PET-OMat-S (machine-learned potential) run on Ta₂V₃Co (R3̄m) (remark: without LO-TO splitting) finished: highest zone-center phonon frequency = 368 cm-1
EAM (force field) run on CoPt₂Pd₂ (I4mm) (remark: without LO-TO splitting) finished: highest zone-center phonon frequency = 243 cm-1
PET-OMat-S (machine-learned potential) run on TaNbZnNi (P4mm) (remark: without LO-TO splitting) finished: highest zone-center phonon frequency = 232 cm-1
PBEsol run on Mg₂CdZn₃Se₆ (P3m1) (remark: without LO-TO splitting) finished: highest zone-center phonon frequency = 326 cm-1
HSE06 run on Zn₂STe (R3m), +5.4% [0001]/[11̄00] shear strain (remark: without LO-TO splitting) finished: highest zone-center phonon frequency = 324 cm-1
PBEsol run on Ba₂Lu₂O₅ (P4/mmm) (remark: without LO-TO splitting) finished: highest zone-center phonon frequency = 723 cm-1
r²SCAN run on MnZrF₆ (R3̄) (remark: without LO-TO splitting) finished: highest zone-center phonon frequency = 639 cm-1
PBEsol run on Y₂SH₄ (R3̄m) (remark: without LO-TO splitting) finished: highest zone-center phonon frequency = 1269 cm-1